First-principles data

A surface Co atom (bonded to 9 Co, and to N of the adsorbate; 0.2 Å above the adsorbate-free surface's top heavy atom) beside intact adsorbed NH3 on pristine cobalt (0001) substrate (coverage 1.19 per nm²) was studied in r2SCAN ΔSCF on r2SCAN+rVV10 geometries (remark: its calibration, in a metal, may not carry over; about the mean of a spin-split line), where its E_B(Co 2p3/2) (E_F = 0, calibrated to one experimental line) equals 778.34 eV.